transition-state theory on r2SCAN+rVV10 predicts that the reaction O-H* + RuO4 → O-RuO3(OH)* at a full inhibitor layer of butyl(dimethylamino)dimethylsilane (bound by SiMe2(nBu)(NMe2) + H* → SiC6H15* + C2H7N; 2.1 per nm²), less one molecule per cell, on a-SiO2 with an OH site density of 4.1 sites/nm² (1.45 nm² surface unit cell, gas-phase pressure of 10 Pa) (remark: not checked against measurements; one patch of a glass that a learned potential made; the product can fall back, so it assumes a further step that takes 1 s; the slab has a lower form; with estimated vibrations) has a log10 of the net rate per site in s⁻¹, ignoring competing reactions (150 °C) of -22.7, a log10 of the net rate per site in s⁻¹, ignoring competing reactions (250 °C) of -20.7 and a log10 of the net rate per site in s⁻¹, ignoring competing reactions (350 °C) of -19.3.